- LiH4BO4 (lithium tetrahydroxyborate) in No. 82: GW (G0W0@r²SCAN) theoretical bandgap 9.20 eV
- PbMoO(BO3) in No. 26: r²SCAN average volume per atom 13.1 Å^3/atom
- AgAuCl4 in P21/c: HSE06 theoretical bandgap 1.76 eV
- Cs2TlBiBr6 in No. 225: HSE06 theoretical bandgap 2.12 eV
- EuZnSn in No. 194: r²SCAN density 7.11 g cm⁻³, ΔE vs. competing phases 7 meV atom⁻¹, cohesive energy per atom 2.92 eV per atom, DOS(E_F) 0.37 per eV per atom
- CdScZrF9 in No. 156: r²SCAN density 3.20 g cm⁻³, ΔE vs. competing phases 43 meV atom⁻¹, cohesive energy per atom 5.24 eV per atom
- ZnFe2TcO6 in No. 148: r²SCAN density 5.89 g cm⁻³, ΔE vs. competing phases 52 meV atom⁻¹, cohesive energy per atom 5.03 eV per atom
- Hf9Ir3AlSi in No. 194: r²SCAN average volume per atom 19.0 Å^3/atom
- NaLiBa2As2 in Ibam: r²SCAN density 4.43 g cm⁻³, ΔE vs. competing phases 30 meV atom⁻¹, cohesive energy per atom 3.18 eV per atom
- PtCuB in Fddd: r²SCAN rigidity modulus 61 GPa, Young's modulus (Y) 162 GPa
- Cs4Cu3F8 in No. 139: GGA-PBE density 3.98 g cm⁻³, ΔE vs. competing phases 48 meV atom⁻¹, cohesive energy per atom 3.58 eV per atom
- Co3MnO6 in No. 146: r²SCAN+U theoretical bandgap 1.33 eV
- Sr4NI5 in No. 12: r²SCAN density 4.43 g cm⁻³, ΔE vs. competing phases 65 meV atom⁻¹, cohesive energy per atom 3.45 eV per atom
- LiYSe2 in P3m1: HSE06 total magnetic moment per atom 0.00 μ_B/atom
- S4N2 (tetrasulphur dinitride) in No. 102: r²SCAN+D4 theoretical smallest valence-to-conduction band separation at the same k-point 1.72 eV
- Nb5Au7 in P-6m2: r²SCAN total magnetic moment per atom 0.00 μ_B/atom
- KPt2Ge2 in I4/mmm: r²SCAN enthalpy of formation -0.47 eV per atom
- MgNi3Co2O8 in No. 166: r²SCAN total magnetic moment per atom 0.29 μ_B/atom
- Cs2UCl6 (dicesium uranium hexachloride) in No. 164: r²SCAN+rVV10 density 4.16 g cm⁻³, ΔE vs. competing phases -88 meV atom⁻¹, cohesive energy per atom 4.09 eV per atom [measured: density = 4.04 g/cm³ (x-rays)]
- NaBaP in P-62m: r²SCAN density 3.72 g cm⁻³, ΔE vs. competing phases -82 meV atom⁻¹, cohesive energy per atom 3.15 eV per atom
- NdNiSb in No. 194: GGA-PBE (remark: 4f moments left out) total magnetic moment per atom 0.00 μ_B/atom
- La2Co3Si3 in No. 129: r²SCAN maximum local magnetic moment 0.65 Bohr magnetons, saturation magnetic polarisation J_s 0.14 T, Fermi-level spin polarization magnitude 17 %, energy change from FM to the most stable non-FM ordering 0.0 meV per magnetic atom
- RbAgHg2I6 in No. 1: HSE06 theoretical bandgap 2.50 eV
- Sr2CrVO6 in Fm-3m: r²SCAN maximum local magnetic moment 2.16 Bohr magnetons, saturation magnetic polarisation J_s 0.00 T, energy change from FM to the most stable non-FM ordering -84.2 meV per magnetic atom